First-principles data

Within rev-vdW-DF2//r²SCAN+rVV10, tris(cyclopentadienyl)lanthanum adsorbed on a full inhibitor layer of aniline (bound by aniline + OH* → C6H6N* + H2O; 4.2 per nm²) on a-HfO2 (6.7 OH/nm²) (1.19 nm² of surface per supercell) (remark: not checked against measurements; one patch of a glass that a learned potential made) is found to have an E_ads of the molecule (negative = bound) of -0.76 eV.